According to DFT-r2SCAN, monoclinic Ca2AuBi in P21/m, #11 has a formation energy of -0.97 eV per atom. According to DD-RSH-CAM with spin-orbit coupling, cubic KBiTe2 in Fd-3m, #227 has a calculated band gap of 1.11 eV. At the DFT-r2SCAN level, the (111) surface of Be3N2 in Ia-3 shows an ionization energy of 4.75 eV. According to derived from HSE06, and from a hydrogen-like model (on r²SCAN's band mass), and from the study of a defect (r²SCAN, against HSE06's band edges), phosphorus incorporated on the germanium sublattice in cubic Ba4Zn4Ge19 in I-43m, #217 has a formation energy of ionised P at the conduction-band bottom of 0.03 eV. According to DFT-r2SCAN, trigonal Ti4Ta3Hg2B12 in P-3m1, #164 has a volume of 10.3 Å³ per atom. According to DFT-r2SCAN, rhombohedral CrSn3Ge3Te7 in R3, #146 has a density of 6.24 g/cm³, an energy above competing phases of 106 meV/atom, a cohesive energy of 3.04 eV/atom and a states at Fermi level of 0.25 per eV per atom. According to DFT-r2SCAN, the (100) surface of tetragonal Be3GePN5 in P-4, #81 has a surface energy of 3.01 J/m². According to r²SCAN+rVV10, orthorhombic ordered BeTe0.5Se0.5 in Cmmm, #65 has a formation energy of -0.61 eV per atom. According to DFT-r2SCAN, tetragonal NaZrIr5Si2 in P4/mmm, #123 has a density of 13.10 g/cm³, a cohesive energy of 6.38 eV/atom and a states at Fermi level of 0.557 per eV per atom. At the r²SCAN+U level, triclinic Ni8Cr2O11 in P-1, #2 shows a largest atomic moment of 2.47 μB and a lead of parallel spins over the best other order of -68 meV per magnetic atom. According to DFT-r2SCAN, Sr4Ga6O13 in I-43m has a hole self-trapping energy of 0.93 eV and a depth of the self-trapped hole's level of 1.92 eV. According to DFT-r2SCAN, tetragonal Cu2CdO4 in I41/a, #88 has a formation energy of -0.87 eV per atom. According to DFT-r2SCAN, tetragonal ScVGa4 in I-4m2, #119 has a formation energy of -0.37 eV per atom. At the DFT-r2SCAN level, rhombohedral Cd4Nb3SbO14 in R-3m, #166 shows a volume of 12.7 Å³ per atom. According to a search for hops corrected in HSE06 (with a learned potential, which alone relaxed some or all structures), AlN (ion: Al, by: vacancy, directions: 1) (remark: here with no correction for the supercell's size) has a migration barrier for Al by vacancies along the easiest path, by HSE06 of 2.45 eV. At the the study of a defect in HSE06 (with r²SCAN's lattice and size correction) level, Sb on Ti's site in Ca2TiGeO6 in P21/c shows a Sb's donor level below the conduction-band bottom, by HSE06 of 0.62 eV, a defect's acceptor level by HSE06, above the valence-band top of 4.60 eV and a defect's deepest level by HSE06, from the nearer band edge of 0.62 eV. At the r²SCAN+rVV10 level, NiAs-type BaO shows a volume of 20.2 Å³ per atom. At the DFT-HSE06 level, rhombohedral Ca2MgTeO6 in R3, #146 shows a magnetic moment of 0.00 μB per atom. At the DFT (LDA) level, tetragonal CeNiGe3 in I4mm, #107 shows a formation energy of -0.60 eV per atom. According to DFT-r2SCAN, rhombohedral Y2Be17 in R-3m, #166 has a magnetic moment of 0.00 μB per atom. At the DFT-r2SCAN level, orthorhombic CdAsP in I212121, #24 shows a volume of 23.8 Å³ per atom. At the r²SCANh level, orthorhombic KGe2N3 in Cmc21, #36 shows a formation energy of -0.27 eV per atom. According to DFT-r2SCAN, trigonal BiS3Cl3 in P-3, #147 has a magnetic moment of 0.00 μB per atom. At the DFT-HSE06 level, rhombohedral Li2TlMgSbSe4 in R3m, #160 shows a calculated least direct gap of 1.02 eV.